First-principles data

Calculations on the reaction [C6H6N]* + Ru(tmm)(CO)3 → [C6H6N]Ru(tmm)(CO)2* + CO (Ru(tmm)(CO)3 = tricarbonyl(trimethylenemethane)ruthenium) at a full inhibitor layer of aniline (bound by aniline → C6H6N* + H*; 1.7 per nm²) on bare a-HfO2 (1.19 nm² cell, gas at 10 Pa) with transition-state theory on ωB97M-V//r2SCAN+rVV10 (remark: not checked against measurements; an unconfirmed saddle; one patch of a glass that a learned potential made; with estimated vibrations) yield a log10 of the net rate per site in s⁻¹ at 150 °C, for this reaction in the absence of competing ones of -16.6, a log10 of the net rate per site in s⁻¹ at 250 °C, for this reaction in the absence of competing ones of -13.6 and a log10 of the net rate per site in s⁻¹ at 350 °C, for this reaction in the absence of competing ones of -11.6.

With optB88-vdW//r2SCAN+rVV10, we obtain for the reaction Hf(MeCp)2Me(OMe) → Hf(MeCp)2(OMe)* + Me* (Hf(MeCp)2Me(OMe) = methoxo(methyl)bis(methylcyclopentadienyl)hafnium) at a full inhibitor layer of aniline (bound by aniline → C6H6N* + ½ H2; 2.7 per nm²), less one molecule per cell, on clean (110) facet of W (1.48 nm² cell) (remark: not checked against measurements; a product has no bond to the surface, and might desorb) a reaction energy from the separated reactants to the adsorbed products of -0.70 eV.

With transition-state theory on optB88-vdW//r2SCAN+rVV10, we obtain for the reaction CCTBA → Co2(CO)5(C6H10)* + CO (CCTBA = dicobalt hexacarbonyl tert-butylacetylene) on methylated a-SiO2 (SiOCH model) with 2.8 Si-CH3 and 1.4 OH per nm² (1.45 nm² cell, gas at 10 Pa) (remark: r2SCAN+rVV10 missed its lab check on sticking probabilities; from a constrained structure, not a true saddle; one patch of a glass that a learned potential made; the slab may have a lower form; with estimated vibrations) a log10 of the net rate per site in s⁻¹ at 150 °C, for this reaction in the absence of competing ones of -10.4, a log10 of the net rate per site in s⁻¹ at 250 °C, for this reaction in the absence of competing ones of -9.0, a log10 of the net rate per site in s⁻¹ at 350 °C, for this reaction in the absence of competing ones of -8.1 and a log10 of the net rate per site in s⁻¹ at 450 °C, for this reaction in the absence of competing ones of -7.4.

With r2SCAN+rVV10, we obtain for the reaction Mo(CO)6 → Mo(CO)5* + CO* at a full inhibitor layer of 1-octanethiol (bound by OctSH → C8H17S* + ½ H2; 5.6 per nm²) on TiN (100), bare (1.78 nm² cell) (remark: not checked against measurements; from a constrained structure, not a true saddle; other bonds change too) a ΔE_TS (vs. separated reactants) of 8.32 eV, a ΔE‡ (from the adsorbed state) of 8.63 eV and a transition-state energy difference between the inhibited and uninhibited surfaces (inhibited − uninhibited, each at its best site) of 9.40 eV.

With transition-state theory on rev-vdW-DF2//r2SCAN+rVV10, we obtain for the reaction Ru(dmpd)2 → Ru(dmpd)* + dmpd* (Ru(dmpd)2 = bis(2,4-dimethylpentadienyl)ruthenium) at a full inhibitor layer of butanethiol (bound by BuSH → C4H9S* + ½ H2; 6.1 per nm²) on clean (111) facet of Cu (1.48 nm² cell, gas at 10 Pa) (remark: not checked against measurements; a surface atom is drawn up, over an unknown barrier; from a constrained structure, not a true saddle; the final products' energy is unknown; with estimated vibrations) a log10 of the net rate per site in s⁻¹ at 150 °C, for this reaction in the absence of competing ones of -46.0, a log10 of the net rate per site in s⁻¹ at 250 °C, for this reaction in the absence of competing ones of -37.4 and a log10 of the net rate per site in s⁻¹ at 350 °C, for this reaction in the absence of competing ones of -31.5.

With transition-state theory on HSE06-D3(BJ)//r2SCAN+rVV10, we obtain for the reaction N-H* + Ru(dmbd)(CO)3 → N-Ru(CO)3(dmbd·H)* (Ru(dmbd)(CO)3 = tricarbonyl(2,3-dimethylbutadiene)ruthenium) on Si3N4 (amorphous, 4.3 F and 4.3 NH per nm² of surface) (1.16 nm² cell, gas at 10 Pa) (remark: r2SCAN+rVV10 missed its lab check on sticking probabilities; its edge-sharing tetrahedra may be unusually reactive; one patch of a glass that a learned potential made; the product can fall back, so it assumes a further step that takes 1 s; the slab has a lower form; with estimated vibrations) a log10 of the net rate per site in s⁻¹ at 150 °C, for this reaction in the absence of competing ones of -16.6, a log10 of the net rate per site in s⁻¹ at 250 °C, for this reaction in the absence of competing ones of -14.0, a log10 of the net rate per site in s⁻¹ at 350 °C, for this reaction in the absence of competing ones of -13.8 and a log10 of the net rate per site in s⁻¹ at 450 °C, for this reaction in the absence of competing ones of -13.9.

Calculations on the reaction C5H9O2* + H2 → tBuCOOH + H* at a full inhibitor layer of pivalic acid (bound by tBuCOOH → C5H9O2* + ½ H2; 3.8 per nm²) on clean (0001) facet of Ru (1.57 nm² cell) with RPBE//r2SCAN+rVV10 (remark: r2SCAN+rVV10 missed its lab check on layers' densities and losses) yield a ΔE_TS (vs. separated reactants) of 0.42 eV, a reaction energy from the separated reactants to the adsorbed products of -0.16 eV, a reaction energy including product desorption, relative to the separated reactants of -1.63 eV and an E_des of the gaseous product of -1.46 eV.

With HSE06-D3(BJ)//r2SCAN+rVV10, we obtain for the reaction Ru(EtCp)* + H2 → RuH* + EtCpH on a-Al2O3 (7.2 OH/nm²) bearing O-Ru(EtCp)* formed by O-H* + Ru(EtCp)(dmpd) → O-Ru(EtCp)* + Hdmpd (1.11 nm² cell) (remark: not checked against measurements; from a constrained structure, not a true saddle; one patch of a glass that a learned potential made; the reference surface relaxed to a lower form; the slab has a lower form) a ΔE_TS (vs. separated reactants) of 0.65 eV.

Calculations on the reaction Ru(tmm)(CO)3 → C7H5O3Ru* + H* (by C-H scission; Ru(tmm)(CO)3 = tricarbonyl(trimethylenemethane)ruthenium) at a full inhibitor layer of butylphosphonic acid (bound by BuPO3H2 → PC4H10O3* + ½ H2; 4.8 per nm²) on clean (111) facet of Pt (1.67 nm² cell, gas at 10 Pa) with transition-state theory on rev-vdW-DF2//r2SCAN+rVV10 (remark: not checked against measurements; from a constrained structure, not a true saddle; with estimated vibrations) yield a lg(k/s⁻¹) for the reaction starting from the adsorbed state, 250 °C of -43.9.